r2SCAN run on Sc₆MoAs₂ in P6̄2m, No. 189 finished: average Sc Bader charge = 1.33 e, average Mo Bader charge = -3.80 e, average As Bader charge = -2.10 e
r2SCAN run on spurrite (Ca₅Si₂O₈(CO₃)) finished: number of 3p electrons per silicon atom in filled states = 0.9, barycentre of the filled part of the Si 3p band referenced to the valence band edge E_v = -3.63 eV, number of 2p electrons per carbon atom in filled states = 1.4, barycentre of the filled part of the C 2p band referenced to the valence band edge E_v = -6.48 eV, number of 2p electrons per oxygen atom in filled states = 5.2, barycentre of the filled part of the O 2p band referenced to the valence band edge E_v = -2.38 eV
r2SCAN+U run on Ba₅Ho₈Mn₄O₂₁ in I4/m, No. 87 finished: number of 5p electrons per barium atom in filled states = 5.8, barycentre of the filled part of the Ba 5p band referenced to the valence band edge E_v = -12.55 eV, number of 5d electrons per holmium atom in filled states = 1.3, barycentre of the filled part of the Ho 5d band referenced to the valence band edge E_v = -4.06 eV, number of 3d electrons per manganese atom in filled states = 5.2, barycentre of the filled part of the Mn 3d band referenced to the valence band edge E_v = -3.01 eV
r2SCAN run on Pd₄Au₄Bi in I4/mmm, No. 139 finished: density of states at the Fermi level = 0.34 per eV per atom
r2SCAN run on Bi₆MgO₇(PO₄)₂ in C2, No. 5 finished: E_f = -1.86 eV per atom
r2SCAN run on Ba₃CrO₆ in Cmc2₁, No. 36 finished: hole mass parallel to the c-axis = 1.1 m₀
r2SCAN run on SrZn2Ga in Amm2 finished: maximum ρλ over the transport axes = 21.0 ×10⁻¹⁶ Ω m²
r2SCAN run on Pd₃PtSe₄ in P4₂/m, No. 84 finished: ħω_p = 0.43 eV, Fermi velocity v_F (rms) = 2.03 ×10⁵ m/s, ρλ = 685 ×10⁻¹⁶ Ω m², smallest intraband plasma frequency = 0.42 eV, max. plasma freq. = 0.44 eV, figure of merit ρλ along the optimal transport axis = 679 ×10⁻¹⁶ Ω m²
r2SCAN run on Pt₂Cu₃Zn₈ in C2/m, No. 12 finished: number of 5d electrons per platinum atom in filled states = 9.4, mean energy of the filled platinum 5d states measured from the Fermi level = -3.62 eV, number of 3d electrons per copper atom in filled states = 9.8, mean energy of the filled copper 3d states measured from the Fermi level = -3.05 eV, number of 3d electrons per zinc atom in filled states = 10, mean energy of the filled zinc 3d states measured from the Fermi level = -7.51 eV
r2SCAN+rVV10 shifted to the HSE06 gap run on SrYAuTe₃ in Pnma, No. 62 finished: theoretical blueshift of the absorption onset from the bandgap = 0.13 eV, direct absorption edge (α = 10 μm⁻¹) = 2.44 eV, direct optical absorption coefficient α at λ = 589 nm = 5.2 per μm, maximum theoretical PV efficiency for a 0.5-micrometer-thick absorber (direct absorption only) = 26.2 %
r2SCAN+rVV10 run on LiBiOS in Pca2₁, No. 29 finished: theoretical SOC-corrected minimum direct gap = 0.61 eV
r2SCAN+rVV10 shifted to the HSE06 gap run on Tl₂PrPmS₄ in P2/m, No. 10 finished: refractive index along the b axis at 589 nm = 2.76, refractive index at 589 nm for light polarized along a = 2.76, n(589 nm, E ⊥ ab) = 2.79
r2SCAN+rVV10 run on Y₇PdSe₅ in Cmcm, No. 63 finished: distance between the nearest yttrium and selenium atoms = 2.79 angstrom, distance between the nearest yttrium and palladium atoms = 2.89 angstrom
r2SCAN+rVV10 shifted to the HSE06 gap run on Ba₂In₂Se₅ in Pbca, No. 61 finished: refractive index at 589 nm for light polarized along a = 2.63, refractive index along the b axis at 589 nm = 2.69, refractive index for 589 nm light polarised parallel to the c-axis = 2.60
r2SCAN run on LaCuSnS3 in Pnma finished: number of 5d electrons per lanthanum atom in filled states = 1.8, number of 4f electrons per lanthanum atom in filled states = 0.2, barycentre of the filled part of the La 4f band referenced to the valence band edge E_v = -1.88 eV, number of 3d electrons per copper atom in filled states = 9.7, barycentre of the filled part of the Cu 3d band referenced to the valence band edge E_v = -1.91 eV, number of 5s electrons per tin atom in filled states = 1.9
r2SCAN+U run on Ba₂CuFe₂F₁₄ in C2/c, No. 15 finished: theoretical bandgap = 0.06 eV
r2SCAN run on MgAuZn₁₁ in C2/m, No. 12 finished: bare intraband plasma frequency ħω_p = 6.53 eV, minimum unscreened plasma energy over polarizations = 6.02 eV, lowest plasmon energy = 11.76 eV, Q_LSP (−ε′/ε″) at 633 nm = 0.86, fraction of incident sunlight absorbed by an opaque specimen = 20 %, visible light transmittance of a 10 nm film = 12 %
r2SCAN run on NbNiB₃ in Cmcm, No. 63 finished: elastic stiffness constant C11 = 470 GPa, elastic stiffness constant C12 = 160 GPa, elastic stiffness constant C13 = 160 GPa, elastic stiffness constant C22 = 594 GPa, elastic stiffness constant C23 = 126 GPa, elastic stiffness constant C33 = 593 GPa
r2SCAN run on Sc₈Ru₂Pd in Imm2, No. 44 finished: CIE L* = 76, CIELAB a* = 0.00, color parameter b* = 1, chroma (C*_ab) = 1
HSE06 run on Cs₂CeTe₃O₁₂ in R3̄m, No. 166 finished: theoretical bandgap = 3.38 eV
r2SCAN run on BaCd₂ in Imma, No. 74 finished: number of 5p electrons per barium atom in filled states = 6.0, mean energy of the filled barium 5p states measured from the Fermi level = -14.26 eV, number of 4d electrons per cadmium atom in filled states = 10, mean energy of the filled cadmium 4d states measured from the Fermi level = -9.03 eV
r2SCAN run on Li2AgSn2 in I41/amd finished: CIE L* = 65, CIELAB a* = 7, color parameter b* = -11, chroma (C*_ab) = 14
r2SCAN run on CaAgZnSn₂ in I4̄m2, No. 119 finished: CIE L* = 76, CIELAB a* = -1, color parameter b* = -6, chroma (C*_ab) = 7
r2SCAN + SOC run on Ir₂CrAl in I4/mmm, No. 139 finished: magneto-crystalline anisotropy energy density K_MCA = 3.98 MJ/m³, E_MAE = 1.4 meV per magnetic atom
r2SCAN+rVV10 run on C₈H₁₂ClNO₆ in P1̄, No. 2 finished: number of 2p electrons per carbon atom in filled states = 2.8, barycentre of the filled part of the C 2p band referenced to the valence band edge E_v = -5.17 eV, number of 1s electrons per hydrogen atom in filled states = 0.6, barycentre of the filled part of the H 1s band referenced to the valence band edge E_v = -6.62 eV, number of 2p electrons per oxygen atom in filled states = 4.7, barycentre of the filled part of the O 2p band referenced to the valence band edge E_v = -4.74 eV
r2SCAN run on Ti₂PdPt₂ in P4/mbm, No. 127 finished: theoretical bandgap = 0.00 eV
r2SCAN run on TiPd₁₄In in P4/mmm, No. 123 finished: volume = 15.2 Å³/atom
r2SCAN run on WC-type zirconium monotelluride finished: ħω_p = 1.02 eV, Fermi velocity v_F (rms) = 2.76 ×10⁵ m/s, ρλ = 156 ×10⁻¹⁶ Ω m², smallest intraband plasma frequency = 0.93 eV, max. plasma freq. = 1.18 eV, figure of merit ρλ along the optimal transport axis = 129 ×10⁻¹⁶ Ω m²
r2SCAN+U run on ZnMnTa2O8 in C2 finished: paramagnetic Curie–Weiss temperature = 19 K
r2SCAN+rVV10 run on CsCd₂Zn₂As₃ in P4mm, No. 99 finished: effective mass of electrons in the (001) plane = 0.15 m₀
r2SCAN+rVV10 run on C₂₆H₂₈Cl₂CuN₄O₈ in P1̄, No. 2 finished: paramagnetic Curie–Weiss temperature = -1.3 K
r2SCAN run on AcCrO₄Cl in C2/m, No. 12 finished: hole mass parallel to the c-axis = 0.72 m₀